compound	symmetry	theory	result
PoOBr₂	P2₁/m	r2SCAN+rVV10	ΔH_f -0.79 eV atom⁻¹
CsSb₄O₆I	P6/mmm	HSE06	calculated electronic band gap 3.29 eV